DFT results

Formula; Symmetry; System; Method; Harmonic vibrational frequency (64-site supercell, single k-point) [1/cm]
diamond cubic Si; Fd-3m, cubic; complex of Te on a lattice site and C in an interstitial position, charge +2, C1 symmetry, local vibrational mode: the 3rd highest of 5, mostly of atoms other than the defect's C; RPBE at r²SCAN's lattice; 551